DFT results

At the r2SCAN + Kubo-Greenwood on PBEsol geometries level, randomly placed Al atoms on Pt sites in Pt2Al3 in P-3m1 (6.0 per 100 lattice sites, or 15% of the Pt sites, atoms at rest, averaged over directions) (remark: not checked against measurements) shows a residual electrical resistivity of 80.1 μΩ-cm and a specific residual resistivity of the defects ρ_0/c of 13 μΩ cm per % of sites.
According to r2SCAN + Kubo-Greenwood on PBEsol geometries, a random distribution of interstitial carbon in NiSi in #62 (defect-to-lattice-site ratio 6.2:100, initialized at the site selected by a machine-learned force field, phonons excluded, orientational average) (remark: not checked against measurements; the interstitials may not be on their most stable site; another site could change it twofold or more; many defects may have changed form on relaxing; a cell changed shape, which a film might not allow) has a residual electrical resistivity of 141 μΩ-cm and a specific residual resistivity of the defects ρ_0/c of 23 μΩ cm per % of sites.
According to PBEsol + Kubo-Greenwood, a random distribution of interstitial oxygen in AlIr in #221 (concentration of 11.8 per 100 host sites, no thermal vibrations, isotropic average) (remark: not checked against measurements; spin-orbit coupling, which is left out, would probably raise it; a cell changed shape, which a film might not allow; not fully relaxed) has a residual electrical resistivity of 225 μΩ-cm and a specific residual resistivity of the defects ρ_0/c of 19 μΩ cm per % of sites.
At the r2SCAN + Kubo-Greenwood on PBEsol geometries level, H randomly substituted for C in CTi in #225 (concentration 12% on the carbon sublattice, 5.8 per 100 sites overall, frozen ions, orientationally averaged) (remark: not checked against measurements) shows a residual electrical resistivity of 199 μΩ-cm and a specific residual resistivity of the defects ρ_0/c of 34 μΩ cm per % of sites.
According to PBEsol + Kubo-Greenwood, B randomly substituted for N in HfN in #225 (concentration 6% on the nitrogen sublattice, 2.9 per 100 sites overall, frozen ions, orientationally averaged) (remark: not checked against measurements) has a residual electrical resistivity of 4.8 μΩ-cm and a specific residual resistivity of the defects ρ_0/c of 1.7 μΩ cm per % of sites.
At the r2SCAN + Kubo-Greenwood on PBEsol geometries level, a random distribution of interstitial hydrogen in Ta in #229 (concentration of 12.0 per 100 host sites, no thermal vibrations, isotropic average) (remark: not checked against measurements) shows a residual electrical resistivity of 7.7 μΩ-cm and a specific residual resistivity of the defects ρ_0/c of 0.64 μΩ cm per % of sites.
At the LDA + Kubo-Greenwood on PBEsol geometries level, Mo randomly substituted for Ta in NTa2 in #164 (concentration 5% on the tantalum sublattice, 3.0 per 100 sites overall, frozen ions, orientationally averaged) (remark: not checked against measurements; the extrapolation to zero broadening is over 20% unsure) shows a residual electrical resistivity of 13.1 μΩ-cm and a specific residual resistivity of the defects ρ_0/c of 4.3 μΩ cm per % of sites.
According to LDA + Kubo-Greenwood on PBEsol geometries, a random distribution of interstitial carbon in Si2Ti in #70 (concentration of 6.2 per 100 host sites, no thermal vibrations, isotropic average) (remark: not checked against measurements; a cell changed shape, which a film might not allow) has a residual electrical resistivity of 130 μΩ-cm and a specific residual resistivity of the defects ρ_0/c of 21 μΩ cm per % of sites.